Calculated properties

| Formula | Symmetry | Functional | Volume per atom [Å^3/atom] |
|---|---|---|---|
| triclinic LaCe2I6 | P-1 | r²SCAN+rVV10 | 40.6 |
| V2Co9Pd | P4/mmm | r2SCAN meta-GGA | 11.4 |